Calculated properties

compound; space group; theory; result
YRu4Sn6; I-42m; r2SCAN meta-GGA; "Y 4d orbital occupancy per atom 1.9; normalized first moment of the occupied Y 4d projected density of states about E_F -2.18 eV; Ru 4d orbital occupancy per atom 7.6; normalized first moment of the occupied Ru 4d projected density of states about E_F -1.89 eV; Sn 5s orbital occupancy per atom 1.4; normalized first moment of the occupied Sn 5s projected density of states about E_F -7.22 eV"
KTl2VS4; Pmn21; r2SCAN+rVV10; "K 3p orbital occupancy per atom 6.0; centre of gravity of the occupied K 3p states with respect to the top of the valence band -13.30 eV; Tl 6s orbital occupancy per atom 1.8; centre of gravity of the occupied Tl 6s states with respect to the top of the valence band -4.39 eV; Tl 6p orbital occupancy per atom 1.0; V 3d orbital occupancy per atom 3.7"
LaCrB4; Pbam, No. 55; r2SCAN meta-GGA; "La 5d orbital occupancy per atom 2.1; normalized first moment of the occupied La 5d projected density of states about E_F -3.83 eV; La 4f orbital occupancy per atom 0.2; normalized first moment of the occupied La 4f projected density of states about E_F -2.53 eV; Cr 3d orbital occupancy per atom 4.9; normalized first moment of the occupied Cr 3d projected density of states about E_F -2.43 eV"
NpSiH; Cmcm, No. 63; r2SCAN meta-GGA; "H 1s orbital occupancy per atom 1.0; normalized first moment of the occupied H 1s projected density of states about E_F -5.09 eV"
CaMoO4; I41/amd, No. 141; r2SCAN meta-GGA; "Mo 4d orbital occupancy per atom 3.4; centre of gravity of the occupied Mo 4d states with respect to the top of the valence band -3.38 eV; O 2p orbital occupancy per atom 4.9; centre of gravity of the occupied O 2p states with respect to the top of the valence band -1.62 eV"
MgCrPuO6; P-31c; r2SCAN+U; "Cr 3d orbital occupancy per atom 4.0; centre of gravity of the occupied Cr 3d states with respect to the top of the valence band -2.97 eV; Pu 6d orbital occupancy per atom 1.5; centre of gravity of the occupied Pu 6d states with respect to the top of the valence band -4.44 eV; Pu 5f orbital occupancy per atom 4.7; centre of gravity of the occupied Pu 5f states with respect to the top of the valence band -2.76 eV"
Mo3S4; P-1, No. 2; r2SCAN meta-GGA; "Mo 4d orbital occupancy per atom 5.2; normalized first moment of the occupied Mo 4d projected density of states about E_F -3.32 eV; S 3p orbital occupancy per atom 4.3; normalized first moment of the occupied S 3p projected density of states about E_F -5.06 eV"
AgCu2RuF8; P-1, No. 2; r2SCAN+U; "F 2p orbital occupancy per atom 5.6; centre of gravity of the occupied F 2p states with respect to the top of the valence band -5.35 eV"
LiAcOBr2; P4/nmm, No. 129; r2SCAN meta-GGA; "Br 4p orbital occupancy per atom 5.5; centre of gravity of the occupied Br 4p states with respect to the top of the valence band -1.36 eV"
La2ZnSi3; P-6m2, No. 187; r2SCAN meta-GGA; "Si 3p orbital occupancy per atom 3.0; normalized first moment of the occupied Si 3p projected density of states about E_F -3.15 eV"
Hf2TiNbO; P4/mmm, No. 123; r2SCAN meta-GGA; "O 2p orbital occupancy per atom 4.8; normalized first moment of the occupied O 2p projected density of states about E_F -7.74 eV"
K2MoO3S; C2/m, No. 12; r2SCAN meta-GGA; "S 3p orbital occupancy per atom 4.8; centre of gravity of the occupied S 3p states with respect to the top of the valence band -1.00 eV"
ThSbSe; P4/nmm, No. 129; r2SCAN+rVV10; "Th 6d orbital occupancy per atom 2.5; Th 5f orbital occupancy per atom 0.7; normalized first moment of the occupied Th 5f projected density of states about E_F -2.35 eV; Sb 5s orbital occupancy per atom 1.6; normalized first moment of the occupied Sb 5s projected density of states about E_F -9.97 eV; Sb 5p orbital occupancy per atom 3.3"
Na3Ba2SrAs2P; Amm2, No. 38; r2SCAN+rVV10; "P 3p orbital occupancy per atom 4.8; centre of gravity of the occupied P 3p states with respect to the top of the valence band -1.23 eV"
RuOsTe4; P2/m; r2SCAN meta-GGA; "Te 5p orbital occupancy per atom 4.0; centre of gravity of the occupied Te 5p states with respect to the top of the valence band -3.99 eV"
Au2Zn8Sn; C2/m, No. 12; r2SCAN meta-GGA; "Au 5d orbital occupancy per atom 9.8; normalized first moment of the occupied Au 5d projected density of states about E_F -5.18 eV; Zn 3d orbital occupancy per atom 10; normalized first moment of the occupied Zn 3d projected density of states about E_F -7.67 eV; Sn 5s orbital occupancy per atom 1.9; normalized first moment of the occupied Sn 5s projected density of states about E_F -7.01 eV"
KAgHfCl6; P-31c, No. 163; r2SCAN+rVV10; "K 3p orbital occupancy per atom 6.0; centre of gravity of the occupied K 3p states with respect to the top of the valence band -12.16 eV; Ag 4d orbital occupancy per atom 9.9; centre of gravity of the occupied Ag 4d states with respect to the top of the valence band -1.33 eV; Hf 5d orbital occupancy per atom 2.4; Cl 3p orbital occupancy per atom 5.5"
CsCuHfSe2S; Cmcm, No. 63; r2SCAN+rVV10; "Cs 5p orbital occupancy per atom 6.0; centre of gravity of the occupied Cs 5p states with respect to the top of the valence band -8.92 eV; Cu 3d orbital occupancy per atom 9.7; centre of gravity of the occupied Cu 3d states with respect to the top of the valence band -2.41 eV; Hf 5d orbital occupancy per atom 2.7; Se 4p orbital occupancy per atom 4.8"
KBa4As3O; I4/mcm; r2SCAN+rVV10; "As 4p orbital occupancy per atom 4.5; centre of gravity of the occupied As 4p states with respect to the top of the valence band -1.19 eV; O 2p orbital occupancy per atom 5.3; centre of gravity of the occupied O 2p states with respect to the top of the valence band -2.66 eV"
Np2BrCl5; Pm; r2SCAN+U; "Np 6d orbital occupancy per atom 1.6; Np 5f orbital occupancy per atom 4.2; centre of gravity of the occupied Np 5f states with respect to the top of the valence band -0.35 eV; Br 4p orbital occupancy per atom 5.3; centre of gravity of the occupied Br 4p states with respect to the top of the valence band -2.41 eV; Cl 3p orbital occupancy per atom 5.4"
Tl2Ag2Se3S; C2, No. 5; r2SCAN+rVV10; "Tl 6s orbital occupancy per atom 1.3; normalized first moment of the occupied Tl 6s projected density of states about E_F -6.69 eV; Tl 6p orbital occupancy per atom 1.5; Ag 4d orbital occupancy per atom 9.8; normalized first moment of the occupied Ag 4d projected density of states about E_F -3.45 eV; Se 4p orbital occupancy per atom 4.6"
LaFeNi4; P-6m2, No. 187; r2SCAN meta-GGA; "Ni 3d orbital occupancy per atom 8.8; normalized first moment of the occupied Ni 3d projected density of states about E_F -2.01 eV"
Hf3Zr2Ge4; P21/c, No. 14; r2SCAN meta-GGA; "Hf 5d orbital occupancy per atom 3.2; normalized first moment of the occupied Hf 5d projected density of states about E_F -2.27 eV; Zr 4d orbital occupancy per atom 3.1; normalized first moment of the occupied Zr 4d projected density of states about E_F -1.94 eV; Ge 4s orbital occupancy per atom 1.3; normalized first moment of the occupied Ge 4s projected density of states about E_F -9.17 eV"
Sc4Ge2O; I4/mmm, No. 139; r2SCAN meta-GGA; "Sc 3d orbital occupancy per atom 1.8; normalized first moment of the occupied Sc 3d projected density of states about E_F -2.50 eV; Ge 4s orbital occupancy per atom 1.4; normalized first moment of the occupied Ge 4s projected density of states about E_F -8.85 eV; Ge 4p orbital occupancy per atom 3.5; normalized first moment of the occupied Ge 4p projected density of states about E_F -2.56 eV"